Formula, Symmetry, System, Functional, Remark, Result
Mg₃Nb₂O₈, "Cmce, no. 64", "substitutional Al impurity at the Mg site (AlMg), 8e site at (0.25, 0.13, 0.25), most favorable growth conditions for the defect", r2SCAN with HSE06 band edges, further charges may be stable, midgap formation energy -0.19 eV
Bi₃AsS₆, "Cmc2₁, no. 36", "(130) face, top layer 2 S, then Bi, from the bulk band edges", r2SCAN+rVV10, -, electron affinity χ 3.89 eV
Ti₃TaS₈, "R-3m, no. 166", -, r2SCAN+rVV10, -, layer thickness between outermost atomic planes 2.89 Å; relaxation strain of the exfoliated layer 0.0 %; layer-to-layer distance in the crystal 5.95 Å; shortest interatomic distance between layers 3.62 Å
CuInTeS, "Cc, no. 9", "(11-1) face, top layer Te, then In, from the bulk band edges", HSE06, -, electron affinity χ 4.30 eV
Sr2CaP2, Ibam, "Sr on Ca's site, in the growth that favours it most", r2SCAN+rVV10 with HSE06 band edges, -, charge-state +2 formation energy (EF at the VB maximum) 0.80 eV; charge-state 0 formation energy (EF at the VB maximum) 0.28 eV; charge-state -1 formation energy (EF at the VB maximum) 2.34 eV
Li₆Nb₂O₇, "P-1, no. 2", "Li-site vacancy (VLi), crystallographic site 2i, (x, y, z) = (0.26, 0.12, 0.15)", HSE06, "By its imaginary polar vibration the perfect crystal would distort at 0 K, and these numbers are for the undistorted form", ε(3+/2+) − Ev 0.56 eV; Ec − ε(3+/2+) 0.72 eV; ε(2+/+) − Ev 0.57 eV; Ec − ε(2+/+) 0.72 eV
Ca₃AlN₃, "P2₁/c, no. 14", N-on-Al antisite (NAl), r2SCAN with HSE06 band edges, -, ε(−/2−) − Ev 1.77 eV; Ec − ε(−/2−) 1.87 eV; ε(2−/3−) − Ev 2.60 eV; Ec − ε(2−/3−) 1.04 eV; ε(3−/4−) − Ev 2.79 eV; Ec − ε(3−/4−) 0.85 eV
ordered Hf₀.₂₅Zr₀.₇₅Ru, "R-3m, no. 166", "(0001) face, top layer a half-occupied layer of Zr, then Ru, Zr, Ru and Hf", r2SCAN, -, surface energy per unit area 2.59 J/m2
Fe(BF₄)F, "C2/c, no. 15", "(110) face, top layer F, then BF", r2SCAN+U, -, "F surface-atom displacement along the outward normal, referenced to the slab center -0.10 Å"
alpha-GaN, -, Ca–C complex (CaGa–CGa), HSE06, -, binding energy of the complex for EF at the VBM (energy cost of separating the pair) 1.67 eV; binding energy of the complex for EF at midgap (energy cost of separating the pair) 1.53 eV; binding energy of the complex for EF at the CBM (energy cost of separating the pair) 1.53 eV; binding energy of the complex for neutral defects (energy cost of separating the pair) 4.24 eV
BaLaAgS₃, "Cmcm, no. 63", "(011) face, top layer Ag, then S", r2SCAN+rVV10, -, "Ag surface-atom displacement along the outward normal, referenced to the slab center -0.14 Å"
RbSmMo2O8, Pbcn, Rb on Sm's site, r2SCAN with HSE06 band edges, further charges may be stable, emission FWHM at room temperature for electron capture in charge state -1 0.77 eV
ZnAl₂Te₄, "I-4, no. 82", H interstitial defect (Hᵢ), DD-RSH-CAM, -, ε(+/−) − Ev 1.27 eV; Ec − ε(+/−) 1.43 eV
In4Se3, Pnnm, "In vacancy, site 4g at 0.1 0.43 0", HSE06, -, ε(0/−) − Ev 0.00 eV; Ec − ε(0/−) 0.60 eV
monoclinic ZrO₂, -, Y–Cl complex (YZr–ClO), HSE06, the host may rearrange around Cl_O–Y_Zr(+2), ε(4+/2+) − Ev 0.34 eV; Ec − ε(4+/2+) 4.86 eV; ε(2+/0) − Ev 0.74 eV; Ec − ε(2+/0) 4.47 eV
orthorhombic antiperovskite Ba₃GeO, -, "(100) face, top layer 2 Ba, then Ge", r2SCAN+rVV10, -, "Ba surface-atom displacement along the outward normal, referenced to the slab center -0.27 Å"
FeTiTaO6, P42nm, "(100) surface, ending in 3 O over FeTiTa, from the bulk band edges", HSE06, -, ionization potential 8.77 eV
Al₂BiAs, "I-42d, no. 122", "(101) face, top layer a half-occupied layer of Al, then Bi, from the bulk band edges", r2SCAN+rVV10, -, ionization potential 5.19 eV
Bi2(SeO3)2(SeO4), C2/c, "(110) surface, ending in O over half a plane of O and Se, from the bulk band edges", HSE06, -, electron affinity χ 2.92 eV
AgMgAlF₆, "P-31c, no. 163", "(10-10) face, top layer Mg (out of MgAl), then 2 F, 2 F, Al (out of MgAl) and 2 F, from the bulk band edges", r2SCAN, -, electron affinity χ 1.52 eV
Al₂WO₆, "P4₂/mnm, no. 136", "(101) face, top layer O, then Al, O, O and W, from the bulk band edges", r2SCAN, -, electron affinity χ 4.96 eV
AlAs, -, "Cr hopping between interstitial positions, zinc-blende, +1 charge state, unpaired electrons: 5", HSE06, -, E_mig for diffusion in three dimensions 0.71 eV
FePdTeO6, P42nm, "(101) surface, ending in FeO over O, from the bulk band edges", HSE06, -, ionization potential 6.61 eV
pyrite PtP₂, -, "(100) face, top layer P, then Pt", r2SCAN, -, "P surface-atom displacement along the outward normal, referenced to the slab center -0.07 Å"